DFT results

| crystal | space group | method | formation enthalpy [eV per atom] |
|---|---|---|---|
| Ru3HfSc2 | P-3m1, No. 164 | r2SCAN meta-GGA | -0.70 |
| Pt3NiLaB | P6/mmm, No. 191 | r2SCAN meta-GGA | -0.76 |
| C12H21NO2 | Cc, No. 9 | r2SCAN+rVV10 | -0.23 |
| RhZnCsF6 | Imma, No. 74 | r2SCAN meta-GGA | -2.42 |
| Ga3Fe5Ge2 | Cmcm, No. 63 | r2SCAN meta-GGA | -0.05 |
| Co3P2 | P-4m2, No. 115 | r2SCAN meta-GGA | -0.40 |
| V3Sc2O8 | P-1, No. 2 | r2SCAN+U | -3.06 |
| GaZn2Au2Y | P-3m1, No. 164 | r2SCAN meta-GGA | -0.48 |
| Pt2CoZr5 | Pbam, No. 55 | r2SCAN meta-GGA | -0.64 |
| NbNi14In | P4/mmm | r2SCAN meta-GGA | -0.04 |
| Ga4Au5Cu | C2/m, No. 12 | r2SCAN meta-GGA | -0.14 |
| K3USb2Se6 | C2/m | r2SCAN+rVV10 | -1.07 |